## CCN* dissociation into CN* and C* on the Si-terminated Mo$_3$Si(110) surface
rev-vdW-DF2 results
remark: this method missed its lab check
activation barrier from the adsorbed reactant: 1.62 eV